DFT results

| crystal | space group | functional | plasma energy ħω_p [eV] | r.m.s. Fermi speed [×10⁵ m/s] | resistivity–mean free path product (ρλ) [×10⁻¹⁶ Ω m²] | min. plasma freq. [eV] | Drude plasma energy (maximum over directions) [eV] | electrical resistivity times electron mean free path (ρ·λ) for transport along the best axis [×10⁻¹⁶ Ω m²] |
|---|---|---|---|---|---|---|---|---|
| La5Co2B6 | R-3m | DFT (r2SCAN) | 2.34 | 2.91 | 27.7 | 1.44 | 2.67 | 21.4 |
| Th6CoTl2 | P-62m | DFT (r2SCAN) | 3.68 | 3.71 | 14.4 | 2.79 | 5.02 | 7.79 |
| Sr6PdPt | Amm2 | r²SCAN+rVV10 | 1.90 | 3.56 | 52.3 | 1.45 | 2.12 | 43.5 |
| Y2Pd2Zn3 | C2/m | DFT (r2SCAN) | 4.23 | 5.25 | 15.5 | 3.30 | 5.03 | 11.7 |
| Sc6P3SeS2 | C2/m | DFT (r2SCAN) | 4.37 | 6.08 | 16.4 | 3.78 | 4.74 | 14.4 |
| Zr3TaSe8 | R-3m | r²SCAN+rVV10 | 2.47 | 4.09 | 35.0 | 1.34 | 2.87 | 26.6 |
| SrPd4As2 | Cmmm, #65 | DFT (r2SCAN) | 4.15 | 5.54 | 16.6 | 4.05 | 4.33 | 15.2 |
| Ca2MgCu4 | I4/mcm, #140 | DFT (r2SCAN) | 4.48 | 6.19 | 16.1 | 3.43 | 4.93 | 13.7 |
| Sc2RuGeSi | C2/m, #12 | DFT (r2SCAN) | 2.02 | 2.29 | 30.2 | 1.61 | 2.38 | 21.2 |
| Sc3Sn7 | Cmmm | DFT (r2SCAN) | 3.88 | 6.28 | 22.2 | 2.83 | 4.39 | 17.9 |
| V12Rh3Si | Pmmm, #47 | DFT (r2SCAN) | 2.43 | 2.04 | 18.6 | 1.58 | 2.78 | 14.5 |
| Na3Sr(O2)4 | Fmmm, #69 | DFT (r2SCAN) | 1.62 | 1.59 | 31.6 | 1.04 | 2.06 | 20.6 |